r2SCAN+rVV10 gives amorphous Si79Ti13Al8 oxide (remark: a learned potential made the glass) a ρ of 2.34 g cm⁻³.
r2SCAN+rVV10 gives amorphous Ge37Sb24S39 (remark: a learned potential made the glass) a ρ of 4.37 g cm⁻³.
r2SCAN+rVV10 gives melt-quenched amorphous Al0.41Si0.35Ba0.24O1.55 (remark: a learned potential made the glass) a ρ of 3.48 g cm⁻³.
a learned potential gives melt-quenched amorphous Te0.504S0.216Sb0.17Si0.11 a ρ of 4.712 g cm⁻³, a total atom concentration of 29.864 atoms/nm³ and a mean coordination number of 2.763.
r2SCAN+rVV10 predicts that melt-quenched amorphous Si0.3Ga0.26Zn0.25W0.19O1.81 (remark: a learned potential made the glass) has a ρ of 4.49 g cm⁻³.
r2SCAN+rVV10 predicts that amorphous In66Ga24Sn10 oxide (remark: a learned potential made the glass) has a ρ of 6.60 g cm⁻³.
r2SCAN+rVV10 predicts that melt-quenched amorphous Hf0.65Al0.35O1.82 (remark: a learned potential made the glass) has a ρ of 7.68 g cm⁻³.
r2SCAN+rVV10 gives melt-quenched amorphous aluminum silicon oxynitride (Si/(Al+Si) = 0.29, N/(N+O) = 0.43) (remark: a learned potential made the glass) a ρ of 3.049 g cm⁻³, a Young's modulus of 181.250 GPa, an average cation coordination of 4.272, an average distance between bonded atoms of 1.809 Å and a ΔEf of -2.270 eV atom⁻¹.
r2SCAN gives a-Cu0.31Zr0.27Zn0.26Si0.16 (remark: a learned potential made the glass; some cells are partly ordered) a ρ of 6.97 g cm⁻³.
r2SCAN+rVV10 predicts that melt-quenched amorphous Hf0.63La0.37O1.81 (remark: a learned potential made the glass) has a ρ of 8.14 g cm⁻³.
r2SCAN+rVV10 predicts that melt-quenched amorphous Sb0.54Se0.31Ge0.15 (remark: a learned potential made the glass) has a ρ of 5.59 g cm⁻³.
r2SCAN gives a-Fe0.77B0.13Co0.1 (remark: a learned potential made the glass) a ρ of 7.55 g cm⁻³.